Simulation summary

transition-state theory on HSE06-D3(BJ)//r2SCAN+rVV10 with a CCSD(T) cluster correction predicts that the reaction O-B(OMe)2* + H2O → O-B(OH)(OMe)* + MeOH (co-reactant's ligand exchange; following O-H* + B(OMe)3 → O-B(OMe)2* + MeOH; the grafted B is bonded to one O of the surface) on α-cristobalite SiO2(101) slab with 4.9 single Si–OH groups per square nanometer of surface (A_cell = 1.63 nm²) (remark: r2SCAN+rVV10 missed its lab check on barriers; a higher saddle may lie on the way; the products lie above the transition state) has a log10 of the reaction rate per free site (s⁻¹) from the gas phase at 1 Torr and 100 °C of -2.1, a log10 of the reaction rate per free site (s⁻¹) from the gas phase at 1 Torr and 200 °C of -1.6, a log10 of the reaction rate per free site (s⁻¹) from the gas phase at 1 Torr and 300 °C of -1.2, a log10 of the reaction rate per free site (s⁻¹) from the gas phase at 1 Torr and 400 °C of -0.9, a base-10 logarithm of the forward reaction rate constant (s⁻¹) from the adsorbed complex at 100 °C of -0.3 and a base-10 logarithm of the forward reaction rate constant (s⁻¹) from the adsorbed complex at 200 °C of 2.2.
transition-state theory on HSE06-D3(BJ)//r2SCAN+rVV10 gives the reaction SiH3CH3(g) → SiH3* + CH3* (dissociative adsorption) at the two atoms of one dimer (bare Ge and bare Ge) on otherwise Cl-covered Ge(001)-2×1 (2.56 nm² cell) (remark: r2SCAN+rVV10 missed its lab check on barriers; a higher saddle may lie on the way) a log10 of the reaction rate per free site in s⁻¹ from the gas at 1 Torr and 300 °C of -5.0, a log10 of the reaction rate per free site in s⁻¹ from the gas at 1 Torr and 400 °C of -4.0, a log10 of the reaction rate per free site in s⁻¹ from the gas at 1 Torr and 500 °C of -3.3, a log10 of the surface reaction rate constant in s⁻¹, starting from the adsorbed state, at 300 °C of -2.6, a log10 of the surface reaction rate constant in s⁻¹, starting from the adsorbed state, at 400 °C of -0.5 and a log10 of the surface reaction rate constant in s⁻¹, starting from the adsorbed state, at 500 °C of 1.2.
transition-state theory on r2SCAN+rVV10 predicts that the reaction O-H* + Si2Cl6 → O-Si(SiCl3)Cl2* + HCl (first ligand exchange; SiCl3 = trichlorosilyl) on Si0.5Ge0.5(100), with OH on each dimer's Si and H on its Ge, on alternate sides of the row (in-plane supercell area 1.22 nm²) (remark: this method missed its lab check on barriers; one random arrangement of the alloy) has a log10 of the reaction rate per free site in s⁻¹ from the gas at 1 Torr and 100 °C of -1.5, a log10 of the reaction rate per free site in s⁻¹ from the gas at 1 Torr and 200 °C of -1.4, a log10 of the reaction rate per free site in s⁻¹ from the gas at 1 Torr and 300 °C of -1.3, a log10 of the reaction rate per free site in s⁻¹ from the gas at 1 Torr and 400 °C of -1.2, a log10 of the surface reaction rate constant in s⁻¹, starting from the adsorbed state, at 100 °C of 4.5 and a log10 of the surface reaction rate constant in s⁻¹, starting from the adsorbed state, at 200 °C of 6.0.
transition-state theory on r2SCAN+rVV10 predicts that the reaction O-SnMe3* + H2O → O-SnMe2(OH)* + CH4 (co-reactant's ligand exchange; following O-H* + SnMe4 → O-SnMe3* + CH4; the grafted Sn is bonded to one O of the surface) on hydroxylated bixbyite In2O3(111) with 3.4 bridging OH/nm² (in-plane supercell area 1.78 nm²) (remark: this method missed its lab check on barriers; a higher saddle may lie on the way; the barrier may be largely the molecule's release from another site) has a log10 of the reaction rate per free site in s⁻¹ from the gas at 1 Torr and 200 °C of -4.3, a log10 of the reaction rate per free site in s⁻¹ from the gas at 1 Torr and 300 °C of -3.4, a log10 of the reaction rate per free site in s⁻¹ from the gas at 1 Torr and 400 °C of -2.8, a log10 of the surface reaction rate constant in s⁻¹, starting from the adsorbed state, at 100 °C of -8.4, a log10 of the surface reaction rate constant in s⁻¹, starting from the adsorbed state, at 200 °C of -4.1 and a log10 of the surface reaction rate constant in s⁻¹, starting from the adsorbed state, at 300 °C of -1.3.
transition-state theory on RPBE//r2SCAN+rVV10 predicts that the etch step *Ga + *AsH2 + HF(g) → *Ga-F + AsH3(g) (HF turning AsH2 into AsH3; once the site has reacted with 2 HF) on bare GaAs(110) (1.35 nm² cell) (remark: not checked against measurements) has a log10 of the reaction rate per free site in s⁻¹ from the gas phase at 1 Torr and 250 °C of 0.4 and a log10 of the reaction rate per free site in s⁻¹ from the gas phase at 1 Torr and 600 °C of 1.3.
transition-state theory on rev-vdW-DF2//r2SCAN+rVV10 predicts that the reaction SiH2Cl2(g) → SiH2Cl* + Cl* (dissociative adsorption) at two neighbouring rebonded atoms at a step's foot (bare Si and bare Si) on stepped Si(001)-(2×1) with rebonded SB steps, H-terminated except at the reaction site (in-plane supercell area 4.73 nm²) (remark: r2SCAN+rVV10 missed its lab check on barriers; a lower path may exist) has a log10 of the reaction rate per free site in s⁻¹ from the gas at 1 Torr and 400 °C of 4.0, a log10 of the reaction rate per free site in s⁻¹ from the gas at 1 Torr and 600 °C of 3.4, a log10 of the reaction rate per free site in s⁻¹ from the gas at 1 Torr and 800 °C of 3.2 and a log10 of the reaction rate per free site in s⁻¹ from the gas at 1 Torr and 1000 °C of 3.0.
transition-state theory on rev-vdW-DF2//r2SCAN+rVV10 predicts that the etch step (*N)2(*NH)SiCl + HF(g) → (*N)(*NH)SiClF + *NH (HF breaking the Si-N back bond (to *N)) on β-Si3N4(0001) slab covered with 6.0 Cl/nm² and 6.0 NH/nm² (A_cell = 1.50 nm²) (remark: r2SCAN+rVV10 missed its lab check on barriers; a higher saddle may lie on the way) has a log10 of the reaction rate per free site in s⁻¹ from the gas phase at 1 Torr and 25 °C of -21.5, a log10 of the reaction rate per free site in s⁻¹ from the gas phase at 1 Torr and 250 °C of -11.3, a log10 of the reaction rate per free site in s⁻¹ from the gas phase at 1 Torr and 600 °C of -5.8 and a log10 k (k in s⁻¹, reaction from the adsorbed state, 25 °C) of -15.1.